Computed values

bismuth oxytelluride [I4/mmm], hole-type charge carriers
functional: r2SCAN + spin-orbit coupling
remark: The undoped crystal's own electrons and holes change the coefficient by 10 μV/K or more up to 10²⁰ per cm³ at 300 K, up to 10²⁰ at 600 K and up to 10²⁰ at 900 K, and the second set's often at heavier doping and lower temperature too. Those values, of which some even have their sign reversed, hang on the overlap, and on giving electrons and holes the same relaxation time. r2SCAN can close a real gap. HSE06 gives these bands a gap of 0.05 eV
(S²σ/τ)_max at T = 300 K: 13 ×10¹⁰ W/(m K² s)
(S²σ/τ)_max at T = 600 K: 26 ×10¹⁰ W/(m K² s)
(S²σ/τ)_max at T = 900 K: 36 ×10¹⁰ W/(m K² s)